DFT results

r²SCAN+SOC gives a neutral Al vacancy defect (Vac_Al) (site 6 of 8) in IrRh2Al8 in P1 (simulation box of 33 atoms) a density of states within about 0.4 eV of the Fermi energy of 0.314 states/eV per atom.
DFT-r2SCAN predicts that La4CuZn in P4/mmm has a density of states within about 0.4 eV of the Fermi energy of 1.213 states/eV per atom.
r²SCAN+SOC gives neutral interstitial Ag (Ag_i) in Ag3CuIn8 in P422 (simulation box of 24 atoms) a density of states within about 0.4 eV of the Fermi energy of 0.324 states/eV per atom.
optB88-vdW predicts that a Pb atom occupying a Sb lattice site (Pb_Sb) (site 2 of 2) in AuSb4Te7 in P-3m1 (sublattice concentration 1/12) has a density of states within about 0.4 eV of the Fermi energy of 0.416 states/eV per atom.
DFT-r2SCAN predicts that W substituting for Nb (site 2 of 2) in Ta2Nb3VN6 in P-6m2 (1 in 12) has a density of states within about 0.4 eV of the Fermi energy of 0.224 states/eV per atom.
r²SCAN+rVV10 predicts that a Zr atom occupying an Y lattice site (Zr_Y) in YScB4 in P6/mmm (sublattice concentration 1/9) has a density of states within about 0.4 eV of the Fermi energy of 0.280 states/eV per atom.
optB86b-vdW predicts that a neutral Sn-on-Co antisite (9-fold site) in HfCoSn in P-62c (36-atom cell) has a density of states within about 0.4 eV of the Fermi energy of 0.521 states/eV per atom.
PBEsol+SOC gives Cu substituting for Ti in Heusler TiCo2Al in Fm-3m (25% Cu) a density of states within about 0.4 eV of the Fermi energy of 0.695 states/eV per atom, a net spin magnetisation per cell of 0.002 Bohr magnetons and a maximum local spin moment of 0.000 Bohr magnetons.